monoclinic Rh8Ir2Pt (C2/m, monoclinic) was studied in r2SCAN, where its free-carrier plasma frequency equals 7.11 eV, its Fermi velocity v_F (rms) equals 4.79 ×10⁵ m/s, its bulk resistivity × electron mean free path equals 5.09 ×10⁻¹⁶ Ω m², its minimum plasma frequency equals 7.06 eV, its highest plasma frequency ω_p in any direction equals 7.17 eV and its resistivity–mean free path product along the best axis equals 5.01 ×10⁻¹⁶ Ω m².
Within r2SCAN, Ag2Au2Zn7 (Imm2) is found to have a free-carrier plasma frequency of 6.68 eV, a Fermi velocity v_F (rms) of 11.4 ×10⁵ m/s, a bulk resistivity × electron mean free path of 13.1 ×10⁻¹⁶ Ω m², a minimum plasma frequency of 6.02 eV, a highest plasma frequency ω_p in any direction of 7.70 eV and a resistivity–mean free path product along the best axis of 10.4 ×10⁻¹⁶ Ω m².
tetragonal Zr5Mn4Pt (P4/mmm, tetragonal) was studied in r2SCAN, where its free-carrier plasma frequency equals 3.69 eV, its Fermi velocity v_F (rms) equals 2.95 ×10⁵ m/s, its bulk resistivity × electron mean free path equals 11.6 ×10⁻¹⁶ Ω m², its minimum plasma frequency equals 1.47 eV, its highest plasma frequency ω_p in any direction equals 4.40 eV and its resistivity–mean free path product along the best axis equals 8.25 ×10⁻¹⁶ Ω m².
monoclinic Y3Au3Ga8 (C2/m, monoclinic) was studied in r2SCAN, where its free-carrier plasma frequency equals 3.58 eV, its Fermi velocity v_F (rms) equals 4.91 ×10⁵ m/s, its bulk resistivity × electron mean free path equals 20.6 ×10⁻¹⁶ Ω m², its minimum plasma frequency equals 2.80 eV, its highest plasma frequency ω_p in any direction equals 4.24 eV and its resistivity–mean free path product along the best axis equals 15.1 ×10⁻¹⁶ Ω m².
rhombohedral LaPdAgIn (R3m, rhombohedral) was studied in r2SCAN, where its free-carrier plasma frequency equals 4.40 eV, its Fermi velocity v_F (rms) equals 4.08 ×10⁵ m/s, its bulk resistivity × electron mean free path equals 13.3 ×10⁻¹⁶ Ω m², its minimum plasma frequency equals 2.48 eV, its highest plasma frequency ω_p in any direction equals 5.10 eV and its resistivity–mean free path product along the best axis equals 10.9 ×10⁻¹⁶ Ω m².
rhombohedral YSc2Au4Zn (R-3m, rhombohedral) was studied in r2SCAN, where its free-carrier plasma frequency equals 3.54 eV, its Fermi velocity v_F (rms) equals 5.10 ×10⁵ m/s, its bulk resistivity × electron mean free path equals 21.5 ×10⁻¹⁶ Ω m², its minimum plasma frequency equals 3.34 eV, its highest plasma frequency ω_p in any direction equals 3.91 eV and its resistivity–mean free path product along the best axis equals 18.5 ×10⁻¹⁶ Ω m².
Within r2SCAN, orthorhombic PrAgAs2 (Pnma, orthorhombic) is found to have a free-carrier plasma frequency of 2.25 eV, a Fermi velocity v_F (rms) of 6.12 ×10⁵ m/s, a bulk resistivity × electron mean free path of 63.1 ×10⁻¹⁶ Ω m², a minimum plasma frequency of 0.69 eV, a highest plasma frequency ω_p in any direction of 3.16 eV and a resistivity–mean free path product along the best axis of 34.5 ×10⁻¹⁶ Ω m².
Within r2SCAN, tetragonal Nb2IrAu (P4/mmm, tetragonal) is found to have a free-carrier plasma frequency of 6.12 eV, a Fermi velocity v_F (rms) of 6.02 ×10⁵ m/s, a bulk resistivity × electron mean free path of 8.27 ×10⁻¹⁶ Ω m², a minimum plasma frequency of 4.29 eV, a highest plasma frequency ω_p in any direction of 6.85 eV and a resistivity–mean free path product along the best axis of 6.61 ×10⁻¹⁶ Ω m².
Within r²SCAN+rVV10, AuSb3 (R-3m) is found to have a free-carrier plasma frequency of 8.81 eV, a Fermi velocity v_F (rms) of 12.9 ×10⁵ m/s, a bulk resistivity × electron mean free path of 8.81 ×10⁻¹⁶ Ω m², a minimum plasma frequency of 8.60 eV, a highest plasma frequency ω_p in any direction of 9.21 eV and a resistivity–mean free path product along the best axis of 8.35 ×10⁻¹⁶ Ω m².
Within r2SCAN, VW2Mo2 (R-3m) is found to have a free-carrier plasma frequency of 6.95 eV, a Fermi velocity v_F (rms) of 8.08 ×10⁵ m/s, a bulk resistivity × electron mean free path of 8.56 ×10⁻¹⁶ Ω m², a minimum plasma frequency of 6.93 eV, a highest plasma frequency ω_p in any direction of 7.00 eV and a resistivity–mean free path product along the best axis of 8.01 ×10⁻¹⁶ Ω m².
tetragonal Ti2Rh9Zn (P4/mmm, tetragonal) was studied in r2SCAN, where its free-carrier plasma frequency equals 5.01 eV, its Fermi velocity v_F (rms) equals 3.65 ×10⁵ m/s, its bulk resistivity × electron mean free path equals 8.21 ×10⁻¹⁶ Ω m², its minimum plasma frequency equals 4.29 eV, its highest plasma frequency ω_p in any direction equals 5.34 eV and its resistivity–mean free path product along the best axis equals 7.37 ×10⁻¹⁶ Ω m².
cubic ScHfPdPt (F-43m, cubic) was studied in r2SCAN, where its free-carrier plasma frequency equals 5.79 eV, its Fermi velocity v_F (rms) equals 5.54 ×10⁵ m/s and its bulk resistivity × electron mean free path equals 8.33 ×10⁻¹⁶ Ω m².
orthorhombic Y4Pd3Zn (Pmm2, orthorhombic) was studied in r2SCAN, where its free-carrier plasma frequency equals 3.31 eV, its Fermi velocity v_F (rms) equals 4.07 ×10⁵ m/s, its bulk resistivity × electron mean free path equals 20.3 ×10⁻¹⁶ Ω m², its minimum plasma frequency equals 2.43 eV, its highest plasma frequency ω_p in any direction equals 3.77 eV and its resistivity–mean free path product along the best axis equals 15.9 ×10⁻¹⁶ Ω m².
Within r2SCAN, Zr3Ru3SiP2 (P-62m) is found to have a free-carrier plasma frequency of 3.45 eV, a Fermi velocity v_F (rms) of 3.81 ×10⁵ m/s, a bulk resistivity × electron mean free path of 16.8 ×10⁻¹⁶ Ω m², a minimum plasma frequency of 2.64 eV, a highest plasma frequency ω_p in any direction of 4.68 eV and a resistivity–mean free path product along the best axis of 9.17 ×10⁻¹⁶ Ω m².
monoclinic Zr5Co4 (C2/m, monoclinic) was studied in r2SCAN, where its free-carrier plasma frequency equals 2.61 eV, its Fermi velocity v_F (rms) equals 2.10 ×10⁵ m/s, its bulk resistivity × electron mean free path equals 16.7 ×10⁻¹⁶ Ω m², its minimum plasma frequency equals 2.22 eV, its highest plasma frequency ω_p in any direction equals 3.12 eV and its resistivity–mean free path product along the best axis equals 12.1 ×10⁻¹⁶ Ω m².
Within r2SCAN, SrIn4Ga2 (Cmmm) is found to have a free-carrier plasma frequency of 5.69 eV, a Fermi velocity v_F (rms) of 8.28 ×10⁵ m/s, a bulk resistivity × electron mean free path of 13.6 ×10⁻¹⁶ Ω m², a minimum plasma frequency of 5.02 eV, a highest plasma frequency ω_p in any direction of 6.05 eV and a resistivity–mean free path product along the best axis of 12.0 ×10⁻¹⁶ Ω m².
Within r2SCAN, LaMg2PtSn (I4mm) is found to have a free-carrier plasma frequency of 4.33 eV, a Fermi velocity v_F (rms) of 6.49 ×10⁵ m/s, a bulk resistivity × electron mean free path of 17.9 ×10⁻¹⁶ Ω m², a minimum plasma frequency of 4.04 eV, a highest plasma frequency ω_p in any direction of 4.86 eV and a resistivity–mean free path product along the best axis of 16.6 ×10⁻¹⁶ Ω m².
Within r2SCAN, cubic HfCoRhIn (F-43m, cubic) is found to have a free-carrier plasma frequency of 3.58 eV, a Fermi velocity v_F (rms) of 5.20 ×10⁵ m/s and a bulk resistivity × electron mean free path of 20.3 ×10⁻¹⁶ Ω m².
Within r2SCAN, monoclinic Zr2NiGe2 (C2/m, monoclinic) is found to have a free-carrier plasma frequency of 2.62 eV, a Fermi velocity v_F (rms) of 2.62 ×10⁵ m/s, a bulk resistivity × electron mean free path of 23.9 ×10⁻¹⁶ Ω m², a minimum plasma frequency of 2.50 eV, a highest plasma frequency ω_p in any direction of 2.78 eV and a resistivity–mean free path product along the best axis of 22.0 ×10⁻¹⁶ Ω m².
Within r2SCAN, Ce2Ru2Sn (Cmmm) is found to have a free-carrier plasma frequency of 2.83 eV, a Fermi velocity v_F (rms) of 3.13 ×10⁵ m/s, a bulk resistivity × electron mean free path of 21.1 ×10⁻¹⁶ Ω m², a minimum plasma frequency of 1.98 eV, a highest plasma frequency ω_p in any direction of 3.25 eV and a resistivity–mean free path product along the best axis of 16.8 ×10⁻¹⁶ Ω m².
Y2Pt4AuGa3 (P-4m2) was studied in r2SCAN, where its free-carrier plasma frequency equals 4.17 eV, its Fermi velocity v_F (rms) equals 5.53 ×10⁵ m/s, its bulk resistivity × electron mean free path equals 16.6 ×10⁻¹⁶ Ω m², its minimum plasma frequency equals 3.80 eV, its highest plasma frequency ω_p in any direction equals 4.34 eV and its resistivity–mean free path product along the best axis equals 15.0 ×10⁻¹⁶ Ω m².
Within r²SCAN+rVV10, monoclinic AuNb2Te4 (C2/m, monoclinic) is found to have a free-carrier plasma frequency of 2.81 eV, a Fermi velocity v_F (rms) of 3.62 ×10⁵ m/s, a bulk resistivity × electron mean free path of 24.9 ×10⁻¹⁶ Ω m², a minimum plasma frequency of 2.41 eV, a highest plasma frequency ω_p in any direction of 3.09 eV and a resistivity–mean free path product along the best axis of 21.0 ×10⁻¹⁶ Ω m².
Within r2SCAN, Ti10Si3As3 (P-62m) is found to have a free-carrier plasma frequency of 2.37 eV, a Fermi velocity v_F (rms) of 2.30 ×10⁵ m/s, a bulk resistivity × electron mean free path of 21.9 ×10⁻¹⁶ Ω m², a minimum plasma frequency of 1.54 eV, a highest plasma frequency ω_p in any direction of 3.49 eV and a resistivity–mean free path product along the best axis of 11.3 ×10⁻¹⁶ Ω m².
Within r2SCAN, rhombohedral YHf3Fe8 (R3m, rhombohedral) is found to have a free-carrier plasma frequency of 2.95 eV, a Fermi velocity v_F (rms) of 3.07 ×10⁵ m/s, a bulk resistivity × electron mean free path of 18.7 ×10⁻¹⁶ Ω m², a minimum plasma frequency of 2.87 eV, a highest plasma frequency ω_p in any direction of 2.99 eV and a resistivity–mean free path product along the best axis of 18.3 ×10⁻¹⁶ Ω m².
hexagonal TiTa2AlC2 (P6_3/mmc, hexagonal) was studied in r2SCAN, where its free-carrier plasma frequency equals 3.88 eV, its Fermi velocity v_F (rms) equals 5.72 ×10⁵ m/s, its bulk resistivity × electron mean free path equals 19.3 ×10⁻¹⁶ Ω m², its minimum plasma frequency equals 2.36 eV, its highest plasma frequency ω_p in any direction equals 4.45 eV and its resistivity–mean free path product along the best axis equals 14.9 ×10⁻¹⁶ Ω m².
tetragonal Ni2IrAu (P4/mmm, tetragonal) was studied in r2SCAN, where its free-carrier plasma frequency equals 4.79 eV, its Fermi velocity v_F (rms) equals 3.57 ×10⁵ m/s, its bulk resistivity × electron mean free path equals 8.55 ×10⁻¹⁶ Ω m², its minimum plasma frequency equals 3.55 eV, its highest plasma frequency ω_p in any direction equals 5.31 eV and its resistivity–mean free path product along the best axis equals 6.84 ×10⁻¹⁶ Ω m².
orthorhombic WNiSi (Pnma, orthorhombic) was studied in r2SCAN, where its free-carrier plasma frequency equals 1.99 eV, its Fermi velocity v_F (rms) equals 2.55 ×10⁵ m/s, its bulk resistivity × electron mean free path equals 34.4 ×10⁻¹⁶ Ω m², its minimum plasma frequency equals 1.60 eV, its highest plasma frequency ω_p in any direction equals 2.33 eV and its resistivity–mean free path product along the best axis equals 23.6 ×10⁻¹⁶ Ω m².
cubic Sc2CoCu (Fm-3m, cubic) was studied in r2SCAN, where its free-carrier plasma frequency equals 3.33 eV, its Fermi velocity v_F (rms) equals 3.65 ×10⁵ m/s and its bulk resistivity × electron mean free path equals 17.4 ×10⁻¹⁶ Ω m².
Within r2SCAN, tetragonal V3S (I-42m, tetragonal) is found to have a free-carrier plasma frequency of 1.93 eV, a Fermi velocity v_F (rms) of 1.52 ×10⁵ m/s, a bulk resistivity × electron mean free path of 21.6 ×10⁻¹⁶ Ω m², a minimum plasma frequency of 1.68 eV, a highest plasma frequency ω_p in any direction of 2.35 eV and a resistivity–mean free path product along the best axis of 15.5 ×10⁻¹⁶ Ω m².
orthorhombic Sc3TiP4 (Cmmm, orthorhombic) was studied in r2SCAN, where its free-carrier plasma frequency equals 3.98 eV, its Fermi velocity v_F (rms) equals 6.41 ×10⁵ m/s, its bulk resistivity × electron mean free path equals 20.2 ×10⁻¹⁶ Ω m², its minimum plasma frequency equals 3.80 eV, its highest plasma frequency ω_p in any direction equals 4.08 eV and its resistivity–mean free path product along the best axis equals 19.5 ×10⁻¹⁶ Ω m².
hexagonal Zr3SnN2 (P6_3/mmc, hexagonal) was studied in r2SCAN, where its free-carrier plasma frequency equals 3.60 eV, its Fermi velocity v_F (rms) equals 5.22 ×10⁵ m/s, its bulk resistivity × electron mean free path equals 20.6 ×10⁻¹⁶ Ω m², its minimum plasma frequency equals 3.24 eV, its highest plasma frequency ω_p in any direction equals 3.77 eV and its resistivity–mean free path product along the best axis equals 19.1 ×10⁻¹⁶ Ω m².
Within r²SCAN+rVV10, monoclinic Y6SbAs3Se2 (C2/m, monoclinic) is found to have a free-carrier plasma frequency of 4.04 eV, a Fermi velocity v_F (rms) of 7.62 ×10⁵ m/s, a bulk resistivity × electron mean free path of 23.5 ×10⁻¹⁶ Ω m², a minimum plasma frequency of 3.87 eV, a highest plasma frequency ω_p in any direction of 4.16 eV and a resistivity–mean free path product along the best axis of 22.1 ×10⁻¹⁶ Ω m².